## gas-phase dissociation SnEt4⁺ → SnEt3⁺ + C2H5
ωB97M-V//ωB97X-D3(BJ) results
remark: not checked against measurements
fragmentation energy at 0 K: 0.93 eV

## reaction WO(NH₂)⁺(g) → W(NH₂)⁺(g) + O(g)
ωB97M-V//ωB97X-D3(BJ) results
remark: not checked against measurements; a ground state's spin is unsure
fragmentation energy at 0 K: 6.46 eV